DFT results

monoclinic F2O4Pb2Se in C2/c, (001)-oriented surface, 8.3 Å thin film
functional: r²SCAN+rVV10
conduction band minimum below the vacuum level: 2.30 eV